Computed values

| Formula | System | Theory | Remark | Result |
|---|---|---|---|---|
| a-In–Ga–Zn–O with cation ratio In:Ga:Zn = 3:1:1 | O atom (bonded to 1 In and 2 Ga at 1.85 to 2.10 Å), defect-free, quenched sample 4 | r2SCAN with semicore states | such values missed their lab check; a learned potential made the glass | ¹⁷O quadrupole coupling constant (C_Q) 6.19 MHz |
| the gas-phase reaction BH2Br → BBr + H2 | - | ωB97M(2)//PBE0-D3(BJ) | the same calculation in ωB97M-V missed its lab check on main-group barriers | activation enthalpy at 298 K (one step) 384.8 kJ/mol |
| clean 2×1-reconstructed Si(001) surface with one Ga atom at the nearest like surface site to which the reaction site is not bonded | reaction SiH2Cl2(g) → SiHCl2* + H* (dissociative adsorption) at the two atoms of one dimer (bare Si and bare Si), 2.36 nm² cell | r2SCAN+rVV10 | - | ΔE_ZPE of the intrinsic activation barrier (adsorbed state → TS) -0.02 eV; ZPE contribution to the saddle-point energy relative to the separated reactants -0.01 eV; zero-point energy correction to the adsorption energy before reaction 0.01 eV; ΔZPE of reaction (separated reactants → product) 0.02 eV |
| clean Cu(111) | reaction HfCp(NMe2)3 → C11H22HfN3* + H* (by C-H scission; HfCp(NMe2)3 = (cyclopentadienyl)tris(dimethylamido)hafnium) at a full inhibitor layer of CF3COOH (bound by CF3COOH → C2O2F3* + ½ H2; 6.1 per nm²), 1.48 nm² cell | optB88-vdW//r2SCAN+rVV10 | not checked against measurements; a higher saddle may lie on the way; a surface atom is drawn up, over an unknown barrier; an unconfirmed saddle; the adsorbed precursor is ionized, so this holds only at about one per cell; the inhibitors move aside, over an unknown barrier | energy barrier with respect to the adsorbed state 2.59 eV |
| wurtzite-type Al0.67Sc0.33N with magnesium substituted on 4.17% and silicon on 4.17% of the cation sites | stress-free, one quasi-random Al28Sc16Si2Mg2N48 cell | r2SCAN+rVV10 | - | mean Born effective charge of magnesium at right angles to the c axis 1.85 e; mean Z*∥(Mg), parallel to c 1.93 e; mean Born effective charge of nitrogen at right angles to the c axis -2.75 e; mean Z*∥(N), parallel to c -2.92 e |
| bare rutile TiO2(110) | ordered monolayer of the thiol C18H38S (R-SH → RS* + H*, R = octadecyl, H* on a surface anion) | r2SCAN+rVV10 on rev-vdW-DF2 geometries | not checked against measurements; sensitive to the slab's thickness; a small difference, which magnifies errors; at one density or more, protons moved, so the layer isn't quite the equation's product | ΔE_rxn per additional molecule for a coverage change from 2.61 to 3.49 nm⁻² (exothermic if negative) -2.5 eV |
| gallium zinc oxide (amorphous, 1 Ga per 2 Zn) | O atom (neighbours Ga at 1.79 Å (which has 3 O), Zn at 1.94 Å (4 O), Zn at 1.97 Å (4 O); 2.81 Å from the defect) at an O vacancy (charge +1; the missing O was bonded to 1 Ga and 3 Zn; nearest metals Ga at 1.6 Å, Zn at 2.0 Å, Zn at 2.2 Å, Zn at 2.3 Å and Zn at 3.2 Å) | HSE06 on r2SCAN geometries | a learned potential made the glass; this form is never the stable one in HSE06 | s-orbital spin population in the atom's PAW sphere 0.004 electrons; atomic p spin population (PAW sphere) 0.074 electrons |
| amorphous In-Zn oxide (In:Zn = 1:3) | O atom (bonded to 1 In and 4 Zn at 1.95 to 2.27 Å), defect-free, quenched sample 4 | r2SCAN with semicore states | such values missed their lab check; a learned potential made the glass | ¹⁷O quadrupole coupling constant (C_Q) 1.27 MHz |
| NF3 on bare alpha-Al2O3(0001) | coverage 0.73 per nm², intact | r2SCAN+rVV10 | at best metastable, as a reacted form is lower in r2SCAN+rVV10 | q_ads (Bader, net) -0.01 e; vacuum level shift upon adsorption -0.30 eV |
| gas-phase reaction InFCl2 → InCl2 + F | - | a collision-limit estimate on PBE0-D3(BJ) | not checked against measurements | maximum possible log10 k∞ at 200 °C, k∞ in s⁻¹ -29.4; maximum possible log10 k∞ at 300 °C, k∞ in s⁻¹ -21.3; maximum possible log10 k∞ at 400 °C, k∞ in s⁻¹ -15.6 |
| isolated Mo atom on defective free-standing ML 1T-TiS2 (one V_S, upper S sublayer) | where it lands from below | r2SCAN+rVV10 | the spin state depends on the k-mesh | Hirshfeld spin moment of Mo 0.12 Bohr magnetons; N↑ − N↓ 1.18 Bohr magnetons |
| gaseous Mo(NMe2)4 | name: tetrakis(dimethylamido)molybdenum | PBE0-D3(BJ)//ωB97X-D3(BJ) | not checked against measurements | vertical ionization potential 5.11 eV; adiabatic ionisation potential (AIP) 5.09 eV |